Computed values

Q: What does HSE give for a two-dimensional crystal of SnPtSeS3 (remark: doubtful)?
A: The valence band maximum below the vacuum level is 6.58 eV.

Q: What does GGA-PBEsol give for ordered InSb0.5As0.25P0.25 (No. 111) (remark: doubtful: it includes the strain energy of another functional's geometry)?
A: The mixing enthalpy with respect to P-43m In4AsP3 and P-43m In4Sb3As is 24.09 meV/atom.

Q: What does WC give for a sheet of ScSb3Se2Te4 (remark: doubtful)?
A: The valence band maximum below the vacuum level is 4.90 eV.

Q: What does r²SCAN give for a neutral Sn interstitial (Sn_{i}) in ordered Sn0.25Ge0.75 (No. 31) (cell size N_atoms = 32)?
A: The maximum displacement of a host atom from its unrelaxed position is 1.667 Å.

Q: What does GGA-PBE give for the (100) surface of LaSbTe (P4/nmm) (10.9 Å film)?
A: The density of states N(E) averaged over approximately EF ± 0.2 eV is 0.442 states/eV per atom.

Q: What does GGA-PBE give for a Pb substitutional on In (Pb_{In}) (site 3 of 3) in ordered In0.5Ga0.5P (No. 156) (1 of 9 replaced)?
A: The theoretical max. energy gap near EF is 0.326 eV and the theoretical E_LUMO − E_HOMO is 0.000 eV.
In experiments on In0.5Ga0.5P (phase not stated), the band gap is 1.83 eV (p-type layer in tandem cell).

Q: What does GGA-PBE give for the (100) TiMoSi2 surface (No. 31) (slab thickness = 3.9 Å) (remark: doubtful: it includes the strain energy of another functional's geometry)?
A: The surface energy is 1.95 J/m^2.

Q: What does RPBE give for HfZrC2 (P4/mmm)?
A: The density of states N(E) averaged over approximately EF ± 0.4 eV is 0.153 states/eV per atom.

Q: What does GGA-PBE give for the (11-20) surface of IrPtAl3 (P3m1) (8.4 Å film)?
A: The mean distance to the closest neighbouring atom is 2.506 Å, the film thickness t from the outermost nuclear positions is 6.328 Å and the min. internuclear distance is 2.470 Å.

Task: estimate the WC result for Ti5C2N3 (No. 12).
Answer: density of states N(E) averaged over approximately EF ± 0.4 eV 0.324 states/eV per atom

Task: estimate the r²SCAN result for Hg substituting for In (4-fold site) in Zn3In2Te6 (P3m1) (1 in 6) (remark: doubtful: the moment doesn't fit the electron count, so bands are partly filled on this k-mesh).
Answer: total spin magnetic moment of the cell 0.556 μB and largest local magnetic moment (spin contribution) 0.053 μB

Q: What does GGA-PBEsol give for the (11-20) surface of Si2CGe (P3m1) (5.1 Å film)?
A: The E_vac − EF is 4.99 eV.

Task: estimate the GGA-PBE result for a film, in (001) orientation, of WSi2 (~12 Å thick, outermost Si replaced by Ge).
Answer: density of states N(E) averaged over approximately EF ± 0.2 eV 0.660 states/eV per atom

Task: estimate the PET-OMAD-S (machine-learned potential) result for Zr2CN (No. 123).
Answer: mixing enthalpy with respect to Fm-3m ZrN and Fm-3m ZrC -58.84 meV/atom

Q: What does GGA-PBEsol give for the (11-20) In2NAs surface (No. 160) (slab thickness = 7.7 Å)?
A: The mean distance to the closest neighbouring atom is 2.245 Å, the film thickness t from the outermost nuclear positions is 7.140 Å and the min. internuclear distance is 2.090 Å.

Q: What does LDA give for the (010) CuAuTe surface (No. 63) (slab thickness = 8.9 Å)?
A: The density of states N(E) averaged over approximately EF ± 0.2 eV is 0.279 states/eV per atom.

Q: What does r²SCAN give for ordered Al0.5In0.5As0.25Sb0.75 (No. 38) (remark: doubtful: the gap is so narrow that the bands may be inverted)?
A: The average electron effective mass is 0.05 m0.

Q: What does r²SCAN give for P substituting for Te (next to 3 Mo) in WMoTe4 (P-6m2) (1 in 16) (remark: doubtful: the moment doesn't fit the electron count, so bands are partly filled on this k-mesh)?
A: The total spin magnetic moment of the cell is 0.699 μB and the largest local magnetic moment (spin contribution) is 0.126 μB.

Task: estimate the r²SCAN+D3(BJ)-ATM+SOC result for ordered Ta0.6Nb0.4C (No. 166).
Answer: density of states N(E) averaged over approximately EF ± 0.4 eV 0.332 states/eV per atom

Task: estimate the PBE+D3(BJ) result for SnPtS2Se2 (Pm).
Answer: average layer-to-layer distance 5.334 Å

Q: What does HSE06@PBE give for the (110) zinc-blende GaN surface (No. 216) (slab thickness = 8.0 Å)?
A: The electron affinity is 4.04 eV.
As measured, GaN (P63mc) has an electron affinity of 4.1 eV (n-type).

Q: What does HSE06+D3(BJ)-ATM give for a two-dimensional crystal of ordered Mo0.5W0.5S2?
A: The theoretical energy band gap is 2.32 eV.

Task: estimate the revPBE+D3(BJ) result for an O substitutional on F (O_{F}) in tetragonal CsHF2 (1 of 16 replaced).
Answer: total spin magnetic moment of the cell 1 μB and largest local magnetic moment (spin contribution) 0.989 μB

Q: What does r²SCAN give for a Pb substitutional on Sr (Pb_{Sr}) in tetragonal SrHfO3 (1 of 8 replaced)?
A: The substitution energy is 4.47 eV.